{"formula": "S2 Se1 Sn1 Te1 Zr1", "sg": "P3m1", "case": "m/n superlattice, m = 1, n = 1", "xc": "LDA", "formation energy from the elements [eV atom⁻¹]": -0.9}
{"formula": "Co1 Fe1 Ni1 Pt1", "sg": "R3m", "xc": "PBE", "formation energy from the elements [eV atom⁻¹]": 0.0}
{"formula": "C2 Sn1 Ta1", "sg": "P3m1", "case": "m/n superlattice, m = 2, n = 2", "xc": "PBEsol", "formation energy from the elements [eV atom⁻¹]": 0.5}
{"formula": "Ag1 Na1 Se1", "sg": "P4/nmm", "xc": "optB88-vdW", "formation energy from the elements [eV atom⁻¹]": -0.6}
{"formula": "Al2 Fe4 V1 W1", "sg": "P4/mmm", "case": "m/n superlattice, m = 1, n = 1", "xc": "PET-OMat-S (machine-learned potential)", "formation energy from the elements [eV atom⁻¹]": -0.3}
{"formula": "Mo1 S2 Se2 Ti1", "sg": "P-6m2", "case": "m/n superlattice, m = 2, n = 2", "xc": "PBE+D3(BJ)", "formation energy from the elements [eV atom⁻¹]": -0.9}
{"formula": "chalcopyrite CuAlSe2", "xc": "PBE", "formation energy from the elements [eV atom⁻¹]": -0.6}
{"formula": "ordered SnS0.25Se0.25Te0.5", "sg": "Pm", "xc": "LDA", "formation energy from the elements [eV atom⁻¹]": -0.3}